bare a-Al2O3 surface, surface Al atom (bonded to 3 O, and to Cl of the adsorbate; 0.2 Å below the adsorbate-free surface's top heavy atom) beside intact adsorbed ZrCl4, 0.90 nm⁻² coverage / r2SCAN on r2SCAN+rVV10 geometries (remark: one small patch, and a learned potential made the glass; at best metastable, as a reacted form is lower) / ground-state q_Bader(Al): 2.46 e / Bader atomic charge q(Al) in the core-hole final state, hole charge counted: 2.87 e
wurtzite AlN (space group P63mc), Ge on Al's site next to S on N's site, charge -2, atom: Al with 3 N at 1.85 to 1.88 Å and 1 S at 2.22 Å, 2.2 Å from the defect / r2SCAN / Al Bader charge q (ground state): 2.38 e / change in Al Bader charge relative to the perfect crystal: -0.03 e
pristine Al(111), surface Al atom (bonded to 7 Al, and to 2 O of the adsorbate; 0.2 Å above the adsorbate-free surface's top heavy atom) beside reacted RuO4 (split into O3Ru (on Al) and O (on Al)), 0.91 nm⁻² coverage / r2SCAN on r2SCAN+rVV10 geometries (remark: other products may be lower) / ground-state q_Bader(Al): 1.37 e / Bader atomic charge q(Al) in the core-hole final state, hole charge counted: 0.41 e